| Crystal | Symmetry | Case | Theory | Remark | Result |
|---|---|---|---|---|---|
| rhombohedral F3 Mo1 Na3 O3 | R3 | neutral vacant Na site (site 2 of 3), 30-atom cell, from the pure elements | DFT (PBEsol) | - | E_form 5.5 eV |
| CaRu2C2 | I4/mmm | (100) surface, 3.8 Å film | r2SCAN meta-GGA | - | average nearest-neighbor distance ⟨d_NN⟩ 2.128 Å; film thickness (nucleus to nucleus) 2.113 Å; shortest interatomic distance d_min 1.944 Å |
| (10-11) trigonal Au2 In2 Sn1 surface | P-3m1 | 10.1 Å film | HSE06 hybrid DFT | doubtful: it includes the strain energy of another functional's geometry | surface formation energy 0.6 J m-2 |
| orthorhombic Cu3 Ni1 O4 | Fmmm | - | DFT (PBEsol) | - | magnetic moment 0.1 Bohr magnetons per atom |
| Ir5Co4 | I4/mmm | (110) surface, 11.0 Å film | r2SCAN meta-GGA | not the ground state | density of states within about 0.2 eV of the Fermi energy 1.134 states/eV per atom; spin polarization ratio near the Fermi energy -18.51 %; largest local magnetic moment (spin contribution) 2.159 Bohr magnetons |
| orthorhombic Hf1 P1 V2 | Cmcm | - | r2SCAN+D3(BJ)-ATM | - | computed band gap 0.0 eV |
| hexagonal C9 Ca9 Se2 Te1 | P-62m | - | MGGAC | doubtful | electron effective mass 1.22 m₀ |
| TiSe | P-6m2 | (11-20) surface, 6.7 Å film | HISS | - | computed band gap 0.3 eV |